Relaxed structures from a DFT study of Pd at the (21-31) twin boundary in hcp Ru

They can include metastable forms and reference structures, such as a clean host or a free molecule. Learned potentials proposed many of the starting structures, and made any amorphous part.

A periodic cell (PdRu167), relaxed in r2SCAN with the first 24 atoms held:
168
Lattice="8.6692 6.1701 0 -6.474 6.1701 0 0 0 24.8674" pbc="T T T"
Ru -2.416 6.273 0.571
Ru 2.632 6.273 0.571
Ru 7.68 6.273 0.571
Ru -1.919 2.56 0.914
Ru 3.129 2.56 0.914
Ru 1.702 8.73 0.914
Ru -0.534 4.715 1.592
Ru 4.514 4.715 1.592
Ru 3.087 10.885 1.592
Ru 0.551 2.303 1.689
Ru -0.875 8.473 1.689
Ru 4.173 8.473 1.689
Ru -2.361 2.955 23.524
Ru 2.687 2.955 23.524
Ru -3.431 5.287 23.465
Ru 1.617 5.287 23.465
Ru 6.665 5.287 23.465
Ru 1.261 9.125 23.524
Ru 0.234 3.251 24.295
Ru -1.192 9.421 24.295
Ru 3.856 9.421 24.295
Ru -5.105 6.892 24.648
Ru -0.057 6.892 24.648
Ru 4.99 6.892 24.648
Ru -3.018 4.412 2.402
Ru 2.031 4.412 2.4
Ru 0.604 10.582 2.402
Ru -4.117 6.794 2.512
Ru 0.931 6.792 2.512
Ru 5.979 6.793 2.512
Ru -0.162 0.362 3.261
Ru -1.589 6.532 3.259
Ru 3.46 6.531 3.259
Ru -1.246 2.758 3.478
Ru 3.801 2.757 3.476
Ru 2.376 8.927 3.477
Ru 1.272 2.464 4.16
Ru -0.153 8.634 4.159
Ru 4.895 8.634 4.159
Ru -4.865 4.868 4.258
Ru 0.18 4.867 4.251
Ru 5.23 4.868 4.257
Ru -2.342 4.579 4.993
Ru 2.703 4.578 4.992
Ru 1.28 10.75 4.992
Ru -3.409 6.975 5.136
Ru 1.638 6.975 5.134
Ru 6.688 6.976 5.137
Ru 0.54 0.515 5.857
Ru -0.886 6.682 5.857
Ru 4.16 6.686 5.853
Ru -0.536 2.937 6.021
Ru -1.964 9.105 6.018
Ru 3.086 9.107 6.018
Ru 1.993 2.623 6.733
Ru 0.567 8.795 6.729
Ru 5.614 8.796 6.735
Ru -4.138 5.045 6.881
Ru 0.912 5.045 6.893
Ru 5.959 5.045 6.878
Ru -1.617 4.759 7.633
Ru 3.439 4.758 7.62
Ru 2.01 10.928 7.632
Ru -2.672 7.151 7.757
Ru 2.38 7.152 7.757
Ru 7.428 7.152 7.761
Ru -5.201 6.856 8.481
Ru -0.165 6.866 8.473
Ru 4.901 6.858 8.467
Ru 0.183 3.099 8.597
Ru -1.241 9.275 8.591
Ru 3.804 9.265 8.602
Ru -2.315 2.809 9.283
Ru 2.732 2.815 9.281
Ru 1.304 8.987 9.276
Ru -3.449 5.189 9.533
Ru 1.591 5.198 9.482
Ru 6.646 5.196 9.527
Ru 4.124 4.899 10.226
Ru -0.925 4.903 10.258
Ru 3.078 7.303 10.331
Ru 2.684 11.079 10.261
Ru -0.546 1.129 10.364
Ru -1.981 7.29 10.353
Ru -4.48 7.069 11.034
Ru 0.542 7.077 11.025
Ru 5.602 7.057 11.034
Ru 0.928 3.239 11.1
Ru -0.497 9.411 11.081
Ru 4.548 9.402 11.087
Ru 3.41 2.925 11.847
Ru -1.675 2.924 11.864
Ru 1.954 9.095 11.862
Ru -2.797 5.462 12.218
Pd 2.234 5.502 12.243
Ru 7.297 5.461 12.223
Ru -5.477 6.064 13.01
Ru -0.432 6.081 13.003
Ru 4.684 6.054 13.052
Ru 4.131 9.776 13.35
Ru 0.503 3.569 13.355
Ru -0.908 9.762 13.354
Ru -0.881 1.463 14.038
Ru -2.303 7.616 14.034
Ru -1.964 3.871 14.124
Ru 3.104 3.853 14.127
Ru 2.752 7.64 14.051
Ru 1.662 10.041 14.128
Ru 1.602 1.751 14.842
Ru 0.182 7.921 14.847
Ru 5.228 7.924 14.849
Ru -3.774 5.544 14.951
Ru 1.262 5.528 14.968
Ru 6.327 5.543 14.964
Ru -1.263 5.807 15.706
Ru 3.786 5.802 15.701
Ru 2.367 11.978 15.703
Ru -0.174 3.414 15.924
Ru -1.595 9.579 15.922
Ru 3.45 9.576 15.916
Ru -2.695 3.706 16.6
Ru 2.358 3.705 16.599
Ru 0.928 9.877 16.599
Ru -3.028 7.473 16.699
Ru 2.022 7.47 16.704
Ru 7.067 7.472 16.703
Ru 0.922 1.592 17.436
Ru -0.504 7.763 17.436
Ru 4.543 7.762 17.436
Ru -4.487 5.367 17.582
Ru 0.563 5.366 17.573
Ru 5.608 5.366 17.579
Ru -1.961 5.658 18.297
Ru 3.086 5.656 18.3
Ru 1.659 11.827 18.298
Ru -0.886 3.237 18.462
Ru 4.162 3.237 18.463
Ru 2.736 9.408 18.462
Ru -3.418 3.55 19.173
Ru 1.63 3.55 19.172
Ru 0.204 9.719 19.174
Ru -3.76 7.302 19.322
Ru 1.287 7.301 19.323
Ru 6.335 7.302 19.323
Ru 0.187 1.416 20.072
Ru -1.24 7.586 20.072
Ru 3.808 7.586 20.072
Ru -5.234 5.194 20.199
Ru -0.186 5.194 20.202
Ru 4.862 5.194 20.201
Ru -2.702 5.489 20.918
Ru 2.346 5.489 20.916
Ru 7.394 5.49 20.916
Ru -1.614 3.073 21.036
Ru 3.433 3.072 21.037
Ru 2.007 9.242 21.036
Ru 0.883 3.369 21.721
Ru -0.543 9.539 21.721
Ru 4.505 9.54 21.72
Ru -4.455 7.16 21.971
Ru 0.592 7.159 21.971
Ru 5.64 7.16 21.971
Ru -0.499 1.276 22.7
Ru -1.924 7.445 22.701
Ru 3.123 7.446 22.7
Ru -0.887 5.059 22.799
Ru 4.161 5.059 22.799
Ru 2.734 11.229 22.799

A periodic cell (PdRu167), relaxed in r2SCAN with the first 24 atoms held:
168
Lattice="8.6692 6.1701 0 -6.474 6.1701 0 0 0 24.8674" pbc="T T T"
Ru -2.416 6.273 0.571
Ru 2.632 6.273 0.571
Ru 7.68 6.273 0.571
Ru -1.919 2.56 0.914
Ru 3.129 2.56 0.914
Ru 1.702 8.73 0.914
Ru -0.534 4.715 1.592
Ru 4.514 4.715 1.592
Ru 3.087 10.885 1.592
Ru 0.551 2.303 1.689
Ru -0.875 8.473 1.689
Ru 4.173 8.473 1.689
Ru -2.361 2.955 23.524
Ru 2.687 2.955 23.524
Ru -3.431 5.287 23.465
Ru 1.617 5.287 23.465
Ru 6.665 5.287 23.465
Ru 1.261 9.125 23.524
Ru 0.234 3.251 24.295
Ru -1.192 9.421 24.295
Ru 3.856 9.421 24.295
Ru -5.105 6.892 24.648
Ru -0.057 6.892 24.648
Ru 4.99 6.892 24.648
Ru -3.016 4.41 2.402
Ru 2.032 4.41 2.402
Ru 0.606 10.581 2.403
Ru -4.115 6.792 2.512
Ru 0.934 6.792 2.512
Ru 5.981 6.792 2.513
Ru -0.159 0.36 3.262
Ru -1.585 6.53 3.261
Ru 3.463 6.53 3.261
Ru -1.243 2.756 3.478
Ru 3.805 2.756 3.478
Ru 2.379 8.926 3.478
Ru 1.277 2.461 4.16
Ru -0.148 8.632 4.161
Ru 4.899 8.632 4.161
Ru -4.861 4.866 4.258
Ru 0.187 4.866 4.258
Ru 5.235 4.866 4.258
Ru -2.337 4.576 4.994
Ru 2.711 4.577 4.994
Ru 1.284 10.747 4.995
Ru -3.403 6.973 5.137
Ru 1.645 6.973 5.138
Ru 6.693 6.972 5.138
Ru 0.546 0.511 5.859
Ru -0.88 6.681 5.858
Ru 4.167 6.682 5.857
Ru -0.53 2.932 6.021
Ru -1.956 9.103 6.021
Ru 3.092 9.103 6.022
Ru 2.001 2.621 6.733
Ru 0.574 8.791 6.734
Ru 5.622 8.79 6.735
Ru -4.131 5.039 6.881
Ru 0.918 5.039 6.881
Ru 5.966 5.041 6.882
Ru -1.605 4.755 7.63
Ru 3.442 4.755 7.63
Ru 2.018 10.925 7.632
Ru -2.66 7.148 7.758
Ru 2.388 7.148 7.761
Ru 7.436 7.147 7.761
Ru -5.189 6.852 8.477
Ru -0.145 6.854 8.476
Ru 4.905 6.855 8.476
Ru 0.195 3.099 8.595
Ru -1.23 9.271 8.6
Ru 3.816 9.271 8.599
Ru -2.304 2.803 9.283
Ru 2.744 2.804 9.278
Ru 1.317 8.976 9.284
Ru -3.439 5.185 9.531
Ru 1.607 5.184 9.529
Ru 6.656 5.184 9.528
Ru -0.92 4.9 10.255
Ru 4.124 4.903 10.259
Ru 2.696 11.071 10.266
Ru -0.53 1.115 10.358
Ru -1.96 7.291 10.355
Ru 3.085 7.286 10.358
Ru -4.459 7.059 11.039
Ru 0.577 7.066 11.025
Ru 5.627 7.057 11.025
Ru 0.935 3.22 11.084
Ru -0.486 9.4 11.093
Ru 4.561 9.392 11.089
Ru 3.397 2.96 11.842
Ru -1.657 2.916 11.862
Ru 1.967 9.093 11.862
Ru -2.764 5.416 12.178
Ru 7.297 5.449 12.219
Ru 2.235 5.465 12.22
Ru -0.404 6.019 13.003
Ru -5.476 6.072 13.012
Ru 4.602 6.082 13
Ru 0.502 3.595 13.347
Ru 4.124 9.782 13.348
Ru -0.916 9.804 13.357
Ru -0.893 1.457 14.03
Pd -2.356 7.594 13.951
Ru 2.736 7.632 14.034
Ru -1.978 3.873 14.127
Ru 3.058 3.879 14.114
Ru 1.652 10.045 14.123
Ru 0.194 7.914 14.837
Ru 5.215 7.935 14.841
Ru 1.564 1.771 14.86
Ru 6.311 5.553 14.946
Ru -3.805 5.535 14.982
Ru 1.271 5.546 14.955
Ru -1.245 5.803 15.702
Ru 3.782 5.812 15.701
Ru 2.347 11.984 15.705
Ru -0.18 3.413 15.92
Ru -1.607 9.593 15.916
Ru 3.445 9.599 15.915
Ru -2.698 3.708 16.602
Ru 2.349 3.707 16.6
Ru 0.923 9.879 16.594
Ru -3.04 7.477 16.729
Ru 2.006 7.478 16.692
Ru 7.057 7.477 16.699
Ru 0.908 1.598 17.438
Ru -0.512 7.769 17.427
Ru 4.534 7.764 17.428
Ru -4.495 5.371 17.579
Ru 0.553 5.368 17.578
Ru 5.598 5.36 17.566
Ru -1.968 5.656 18.299
Ru 3.073 5.665 18.294
Ru 1.647 11.83 18.299
Ru -0.895 3.243 18.464
Ru 4.159 3.242 18.465
Ru 2.727 9.412 18.46
Ru -3.425 3.552 19.173
Ru 1.624 3.554 19.172
Ru 0.197 9.723 19.172
Ru -3.761 7.305 19.308
Ru 1.279 7.308 19.319
Ru 6.327 7.305 19.322
Ru 0.183 1.418 20.071
Ru -1.243 7.589 20.07
Ru 3.802 7.589 20.069
Ru -5.239 5.197 20.201
Ru -0.19 5.197 20.199
Ru 4.858 5.199 20.198
Ru -2.706 5.494 20.916
Ru 2.342 5.491 20.914
Ru 7.388 5.492 20.916
Ru -1.619 3.074 21.036
Ru 3.429 3.073 21.035
Ru 2.003 9.245 21.034
Ru 0.881 3.37 21.72
Ru -0.545 9.541 21.719
Ru 4.501 9.541 21.721
Ru -4.459 7.161 21.975
Ru 0.589 7.161 21.97
Ru 5.637 7.161 21.969
Ru -0.502 1.277 22.7
Ru -1.927 7.446 22.7
Ru 3.121 7.447 22.698
Ru -0.889 5.06 22.799
Ru 4.159 5.06 22.797
Ru 2.733 11.23 22.798

A periodic cell (PdRu167), relaxed in r2SCAN with the first 24 atoms held:
168
Lattice="8.6692 6.1701 0 -6.474 6.1701 0 0 0 24.8674" pbc="T T T"
Ru -2.416 6.273 0.571
Ru 2.632 6.273 0.571
Ru 7.68 6.273 0.571
Ru -1.919 2.56 0.914
Ru 3.129 2.56 0.914
Ru 1.702 8.73 0.914
Ru -0.534 4.715 1.592
Ru 4.514 4.715 1.592
Ru 3.087 10.885 1.592
Ru 0.551 2.303 1.689
Ru -0.875 8.473 1.689
Ru 4.173 8.473 1.689
Ru -2.361 2.955 23.524
Ru 2.687 2.955 23.524
Ru -3.431 5.287 23.465
Ru 1.617 5.287 23.465
Ru 6.665 5.287 23.465
Ru 1.261 9.125 23.524
Ru 0.234 3.251 24.295
Ru -1.192 9.421 24.295
Ru 3.856 9.421 24.295
Ru -5.105 6.892 24.648
Ru -0.057 6.892 24.648
Ru 4.99 6.892 24.648
Ru -3.017 4.413 2.402
Ru 2.031 4.413 2.401
Ru 0.604 10.583 2.402
Ru -4.116 6.794 2.512
Ru 0.932 6.794 2.511
Ru 5.98 6.794 2.512
Ru -0.161 0.364 3.261
Ru -1.587 6.534 3.26
Ru 3.461 6.533 3.261
Ru -1.245 2.76 3.477
Ru 3.803 2.76 3.477
Ru 2.377 8.93 3.477
Ru 1.275 2.466 4.16
Ru -0.151 8.637 4.16
Ru 4.897 8.637 4.16
Ru -4.863 4.871 4.257
Ru 0.184 4.871 4.256
Ru 5.232 4.871 4.258
Ru -2.341 4.582 4.992
Ru 2.707 4.582 4.993
Ru 1.28 10.752 4.993
Ru -3.406 6.979 5.137
Ru 1.641 6.979 5.137
Ru 6.689 6.979 5.137
Ru 0.542 0.519 5.856
Ru -0.885 6.688 5.854
Ru 4.164 6.689 5.857
Ru -0.534 2.94 6.022
Ru -1.96 9.11 6.02
Ru 3.087 9.111 6.019
Ru 1.996 2.629 6.733
Ru 0.569 8.801 6.732
Ru 5.618 8.8 6.733
Ru 0.911 5.048 6.878
Ru 5.962 5.047 6.881
Ru -4.135 5.05 6.881
Ru -1.61 4.765 7.631
Ru 3.437 4.764 7.627
Ru 2.012 10.937 7.626
Ru -2.664 7.159 7.761
Ru 2.384 7.158 7.754
Ru 7.429 7.158 7.759
Ru -5.199 6.865 8.477
Ru -0.15 6.864 8.475
Ru 4.901 6.865 8.475
Ru 0.186 3.11 8.596
Ru -1.242 9.28 8.598
Ru 3.809 9.284 8.593
Ru -2.312 2.815 9.28
Ru 2.729 2.818 9.286
Ru 1.312 8.985 9.286
Ru -3.445 5.198 9.525
Ru 1.606 5.193 9.519
Ru 6.651 5.198 9.531
Ru -0.93 4.923 10.259
Ru 4.115 4.917 10.261
Ru 3.089 7.301 10.346
Ru 2.691 11.084 10.26
Ru -0.544 1.128 10.36
Ru -1.967 7.3 10.357
Ru -4.484 7.079 11.023
Ru 0.594 7.088 10.978
Ru 5.619 7.072 11.032
Ru 0.924 3.255 11.087
Ru -0.499 9.409 11.086
Ru 4.554 9.412 11.079
Ru -1.659 2.937 11.866
Ru 3.381 2.937 11.861
Ru 1.961 9.097 11.86
Ru -2.872 5.46 12.219
Ru 2.256 5.489 12.181
Ru 7.291 5.457 12.216
Ru -5.484 6.039 13.008
Pd -0.445 5.995 13.018
Ru 4.618 6.057 13.011
Ru 0.576 3.498 13.383
Ru -0.915 9.764 13.357
Ru 4.132 9.75 13.356
Ru -0.894 1.438 14.035
Ru -2.338 7.636 14.024
Ru 2.724 7.612 14.034
Ru -1.954 3.853 14.117
Ru 3.094 3.875 14.119
Ru 1.66 10.029 14.122
Ru 5.219 7.918 14.846
Ru 1.602 1.726 14.851
Ru -3.771 5.528 14.945
Ru 0.166 7.926 14.865
Ru 1.292 5.51 14.968
Ru 6.314 5.536 14.953
Ru -1.259 5.801 15.705
Ru 3.786 5.807 15.704
Ru 2.364 11.969 15.697
Ru -0.176 3.405 15.928
Ru -1.608 9.583 15.925
Ru 3.446 9.576 15.919
Ru -2.697 3.697 16.598
Ru 2.351 3.702 16.603
Ru 0.92 9.856 16.591
Ru -3.033 7.467 16.7
Ru 2.02 7.467 16.709
Ru 7.064 7.464 16.7
Ru 0.919 1.585 17.441
Ru -0.502 7.756 17.435
Ru 4.54 7.759 17.436
Ru -4.491 5.36 17.578
Ru 0.559 5.36 17.581
Ru 5.607 5.36 17.577
Ru -1.965 5.653 18.289
Ru 3.08 5.654 18.299
Ru 1.655 11.823 18.298
Ru -0.888 3.232 18.463
Ru 4.159 3.233 18.464
Ru 2.731 9.404 18.459
Ru -3.42 3.546 19.173
Ru 1.628 3.545 19.172
Ru 0.202 9.714 19.174
Ru -3.76 7.297 19.32
Ru 1.285 7.298 19.325
Ru 6.333 7.298 19.323
Ru 0.184 1.412 20.072
Ru -1.242 7.583 20.073
Ru 3.807 7.584 20.072
Ru -5.235 5.192 20.198
Ru -0.189 5.19 20.198
Ru 4.861 5.191 20.2
Ru -2.704 5.486 20.918
Ru 2.345 5.486 20.917
Ru 7.393 5.487 20.915
Ru -1.616 3.07 21.037
Ru 3.432 3.069 21.037
Ru 2.006 9.24 21.036
Ru 0.881 3.367 21.722
Ru -0.544 9.536 21.72
Ru 4.504 9.538 21.72
Ru -4.457 7.159 21.972
Ru 0.592 7.158 21.972
Ru 5.639 7.158 21.971
Ru -0.499 1.275 22.7
Ru -1.926 7.444 22.701
Ru 3.122 7.444 22.701
Ru -0.888 5.058 22.799
Ru 4.16 5.058 22.798
Ru 2.734 11.229 22.799

A periodic cell (PdRu167), relaxed in r2SCAN with the first 24 atoms held:
168
Lattice="8.6692 6.1701 0 -6.474 6.1701 0 0 0 24.8674" pbc="T T T"
Ru -2.416 6.273 0.571
Ru 2.632 6.273 0.571
Ru 7.68 6.273 0.571
Ru -1.919 2.56 0.914
Ru 3.129 2.56 0.914
Ru 1.702 8.73 0.914
Ru -0.534 4.715 1.592
Ru 4.514 4.715 1.592
Ru 3.087 10.885 1.592
Ru 0.551 2.303 1.689
Ru -0.875 8.473 1.689
Ru 4.173 8.473 1.689
Ru -2.361 2.955 23.524
Ru 2.687 2.955 23.524
Ru -3.431 5.287 23.465
Ru 1.617 5.287 23.465
Ru 6.665 5.287 23.465
Ru 1.261 9.125 23.524
Ru 0.234 3.251 24.295
Ru -1.192 9.421 24.295
Ru 3.856 9.421 24.295
Ru -5.105 6.892 24.648
Ru -0.057 6.892 24.648
Ru 4.99 6.892 24.648
Ru -3.016 4.41 2.401
Ru 2.033 4.41 2.403
Ru 0.606 10.579 2.402
Ru -4.114 6.791 2.511
Ru 0.933 6.791 2.512
Ru 5.981 6.791 2.512
Ru -0.158 0.358 3.261
Ru -1.584 6.528 3.261
Ru 3.463 6.528 3.262
Ru -1.243 2.753 3.477
Ru 3.806 2.753 3.479
Ru 2.379 8.923 3.479
Ru 1.278 2.459 4.158
Ru -0.148 8.629 4.161
Ru 4.899 8.627 4.161
Ru -4.86 4.863 4.256
Ru 0.189 4.863 4.258
Ru 5.237 4.864 4.259
Ru -2.335 4.573 4.993
Ru 2.712 4.573 4.993
Ru 1.286 10.744 4.994
Ru -3.402 6.971 5.137
Ru 1.647 6.969 5.139
Ru 6.693 6.97 5.138
Ru 0.547 0.508 5.855
Ru -0.878 6.679 5.857
Ru 4.17 6.678 5.86
Ru -0.526 2.929 6.023
Ru -1.953 9.098 6.023
Ru 3.094 9.098 6.022
Ru 2.005 2.617 6.741
Ru 0.575 8.787 6.735
Ru 5.624 8.788 6.731
Ru -4.129 5.034 6.878
Ru 0.921 5.037 6.883
Ru 5.968 5.034 6.883
Ru -1.602 4.75 7.628
Ru 3.447 4.745 7.633
Ru 2.018 10.92 7.63
Ru -2.655 7.144 7.758
Ru 2.386 7.144 7.763
Ru 7.434 7.142 7.755
Ru -5.191 6.848 8.47
Ru -0.14 6.846 8.476
Ru 4.906 6.838 8.489
Ru 0.195 3.098 8.598
Ru -1.229 9.259 8.605
Ru 3.82 9.263 8.599
Ru -2.299 2.798 9.279
Ru 2.737 2.795 9.275
Ru 1.323 8.969 9.283
Ru -3.433 5.174 9.521
Ru 1.612 5.18 9.537
Ru 6.671 5.182 9.534
Ru 4.138 4.923 10.23
Ru -0.918 4.889 10.256
Ru -1.939 7.261 10.331
Ru 2.71 11.078 10.257
Ru -0.537 1.113 10.352
Ru 3.087 7.29 10.361
Ru -4.486 7.027 11.011
Ru 0.583 7.062 11.042
Ru 5.629 7.056 11.032
Ru 0.927 3.22 11.094
Ru -0.46 9.398 11.1
Ru 4.57 9.396 11.091
Ru -1.649 2.921 11.86
Pd 3.424 2.903 11.857
Ru 1.992 9.104 11.854
Ru -2.801 5.448 12.207
Ru 2.243 5.481 12.238
Ru 7.313 5.469 12.216
Ru -5.475 6.075 13.01
Ru -0.449 6.076 13.008
Ru 4.608 6.076 13.007
Ru 0.487 3.624 13.346
Ru -0.914 9.789 13.352
Ru 4.113 9.787 13.357
Ru -0.891 1.463 14.031
Ru 2.727 7.633 14.027
Ru -1.985 3.873 14.122
Ru 3.072 3.887 14.138
Ru -2.318 7.628 14.069
Ru 1.637 10.045 14.119
Ru 1.59 1.77 14.84
Ru 0.166 7.935 14.847
Ru 5.208 7.936 14.844
Ru 6.31 5.56 14.947
Ru -3.79 5.557 14.956
Ru 1.254 5.559 14.951
Ru -1.275 5.816 15.701
Ru 3.779 5.81 15.701
Ru 2.353 11.986 15.701
Ru -0.185 3.423 15.915
Ru -1.607 9.592 15.919
Ru 3.435 9.592 15.917
Ru -2.705 3.716 16.598
Ru 2.345 3.723 16.594
Ru 0.917 9.888 16.599
Ru -3.039 7.481 16.697
Ru 2.009 7.484 16.696
Ru 7.057 7.483 16.697
Ru 0.912 1.605 17.433
Ru -0.515 7.773 17.433
Ru 4.533 7.772 17.433
Ru -4.498 5.376 17.578
Ru 0.549 5.375 17.578
Ru 5.598 5.378 17.578
Ru -1.973 5.666 18.298
Ru 3.075 5.666 18.296
Ru 1.649 11.836 18.295
Ru -0.895 3.246 18.461
Ru 4.152 3.244 18.461
Ru 2.726 9.415 18.461
Ru -3.426 3.557 19.172
Ru 1.622 3.556 19.173
Ru 0.196 9.727 19.171
Ru -3.77 7.309 19.323
Ru 1.279 7.309 19.321
Ru 6.327 7.309 19.32
Ru 0.179 1.422 20.07
Ru -1.247 7.591 20.071
Ru 3.801 7.592 20.07
Ru -5.24 5.2 20.198
Ru -0.192 5.2 20.198
Ru 4.856 5.2 20.198
Ru -2.707 5.493 20.916
Ru 2.341 5.494 20.915
Ru 7.388 5.494 20.915
Ru -1.619 3.077 21.035
Ru 3.429 3.077 21.035
Ru 2.002 9.247 21.034
Ru 0.879 3.373 21.72
Ru -0.547 9.543 21.72
Ru 4.5 9.543 21.72
Ru -4.459 7.163 21.971
Ru 0.588 7.162 21.97
Ru 5.636 7.163 21.97
Ru -0.501 1.277 22.7
Ru -1.927 7.448 22.7
Ru 3.12 7.447 22.699
Ru -0.889 5.061 22.799
Ru 4.159 5.061 22.798
Ru 2.732 11.231 22.799

A periodic cell (PdRu167), relaxed in r2SCAN with the first 24 atoms held:
168
Lattice="8.6692 6.1701 0 -6.474 6.1701 0 0 0 24.8674" pbc="T T T"
Ru -2.416 6.273 0.571
Ru 2.632 6.273 0.571
Ru 7.68 6.273 0.571
Ru -1.919 2.56 0.914
Ru 3.129 2.56 0.914
Ru 1.702 8.73 0.914
Ru -0.534 4.715 1.592
Ru 4.514 4.715 1.592
Ru 3.087 10.885 1.592
Ru 0.551 2.303 1.689
Ru -0.875 8.473 1.689
Ru 4.173 8.473 1.689
Ru -2.361 2.955 23.524
Ru 2.687 2.955 23.524
Ru -3.431 5.287 23.465
Ru 1.617 5.287 23.465
Ru 6.665 5.287 23.465
Ru 1.261 9.125 23.524
Ru 0.234 3.251 24.295
Ru -1.192 9.421 24.295
Ru 3.856 9.421 24.295
Ru -5.105 6.892 24.648
Ru -0.057 6.892 24.648
Ru 4.99 6.892 24.648
Ru -3.015 4.41 2.401
Ru 2.033 4.41 2.403
Ru 0.606 10.58 2.404
Ru -4.114 6.79 2.513
Ru 0.934 6.792 2.513
Ru 5.98 6.792 2.511
Ru -0.16 0.359 3.26
Ru -1.585 6.529 3.26
Ru 3.464 6.53 3.262
Ru -1.243 2.757 3.478
Ru 3.806 2.755 3.48
Ru 2.379 8.926 3.478
Ru 1.279 2.462 4.16
Ru -0.147 8.632 4.162
Ru 4.899 8.63 4.159
Ru -4.858 4.866 4.258
Ru 0.19 4.866 4.259
Ru 5.235 4.864 4.259
Ru -2.332 4.575 5.01
Ru 2.711 4.577 4.998
Ru 1.285 10.747 4.992
Ru -3.401 6.972 5.138
Ru 1.645 6.972 5.14
Ru 6.692 6.97 5.135
Ru 0.545 0.509 5.858
Ru -0.876 6.682 5.859
Ru 4.166 6.681 5.858
Ru -0.527 2.924 6.017
Ru -1.958 9.104 6.024
Ru 3.089 9.1 6.02
Ru 2.003 2.616 6.733
Ru 0.574 8.779 6.744
Ru 5.622 8.79 6.732
Ru -4.134 5.04 6.884
Ru 0.914 5.037 6.885
Ru 5.966 5.038 6.884
Ru -1.608 4.743 7.599
Ru 3.441 4.755 7.632
Ru 2.017 10.922 7.631
Ru -2.654 7.142 7.765
Ru 2.395 7.148 7.763
Ru 7.437 7.145 7.755
Ru -5.195 6.852 8.47
Ru -0.133 6.857 8.482
Ru 4.91 6.866 8.48
Ru 0.218 3.082 8.591
Ru -1.23 9.269 8.601
Ru 3.815 9.275 8.601
Ru -2.315 2.794 9.274
Ru 2.752 2.807 9.284
Ru 1.317 8.974 9.286
Ru -3.467 5.2 9.528
Ru 1.648 5.171 9.536
Ru 6.656 5.189 9.531
Ru -0.536 1.113 10.349
Pd -0.923 4.923 10.301
Ru 4.124 4.904 10.265
Ru 2.697 11.071 10.262
Ru -1.993 7.316 10.364
Ru 3.093 7.294 10.368
Ru -4.483 7.063 11.039
Ru 0.588 7.08 11.044
Ru 5.625 7.061 11.032
Ru 0.94 3.207 11.089
Ru -0.492 9.409 11.097
Ru 4.571 9.405 11.086
Ru -1.651 2.898 11.877
Ru 3.382 2.922 11.864
Ru 1.968 9.106 11.857
Ru 2.247 5.459 12.215
Ru 7.3 5.461 12.214
Ru -2.849 5.491 12.281
Ru -5.483 6.053 13.022
Ru -0.453 6.086 13
Ru 4.611 6.067 13.005
Ru 0.493 3.618 13.355
Ru -0.926 9.782 13.354
Ru 4.124 9.772 13.355
Ru -0.896 1.464 14.028
Ru -2.318 7.643 14.039
Ru 2.729 7.627 14.025
Ru -1.974 3.872 14.125
Ru 3.07 3.875 14.122
Ru 1.65 10.041 14.123
Ru 1.59 1.759 14.837
Ru 0.164 7.932 14.841
Ru 5.213 7.93 14.844
Ru -3.782 5.55 14.949
Ru 1.26 5.554 14.944
Ru 6.313 5.552 14.948
Ru -1.263 5.814 15.702
Ru 3.781 5.814 15.698
Ru 2.357 11.984 15.698
Ru -0.18 3.418 15.915
Ru -1.608 9.59 15.916
Ru 3.44 9.589 15.917
Ru -2.702 3.714 16.597
Ru 2.345 3.715 16.596
Ru 0.92 9.884 16.597
Ru -3.039 7.479 16.698
Ru 2.01 7.48 16.694
Ru 7.058 7.478 16.697
Ru 0.913 1.598 17.431
Ru -0.513 7.769 17.433
Ru 4.535 7.769 17.432
Ru -4.497 5.373 17.58
Ru 0.553 5.373 17.577
Ru 5.601 5.374 17.576
Ru -1.97 5.663 18.293
Ru 3.077 5.663 18.294
Ru 1.65 11.833 18.296
Ru -0.893 3.242 18.46
Ru 4.154 3.243 18.46
Ru 2.728 9.413 18.46
Ru -3.424 3.554 19.172
Ru 1.624 3.554 19.171
Ru 0.197 9.725 19.171
Ru -3.766 7.306 19.32
Ru 1.281 7.307 19.319
Ru 6.329 7.307 19.319
Ru 0.181 1.421 20.07
Ru -1.245 7.591 20.07
Ru 3.803 7.59 20.07
Ru -5.238 5.198 20.197
Ru -0.191 5.198 20.197
Ru 4.857 5.198 20.197
Ru -2.706 5.492 20.915
Ru 2.342 5.493 20.914
Ru 7.39 5.493 20.915
Ru -1.618 3.076 21.034
Ru 3.43 3.076 21.034
Ru 2.003 9.246 21.035
Ru 0.88 3.372 21.719
Ru -0.546 9.542 21.719
Ru 4.502 9.542 21.719
Ru -4.458 7.162 21.97
Ru 0.589 7.162 21.97
Ru 5.637 7.161 21.97
Ru -0.5 1.277 22.699
Ru -1.927 7.447 22.698
Ru 3.121 7.447 22.699
Ru -0.888 5.061 22.798
Ru 4.159 5.061 22.797
Ru 2.733 11.231 22.798
